DFT (r2SCAN) run on La2Pd3AlSi4 (P-4m2), neutral Si vacancy (site 1 of 3), 40-atom cell, from the pure elements finished: energy of formation = 1.29 eV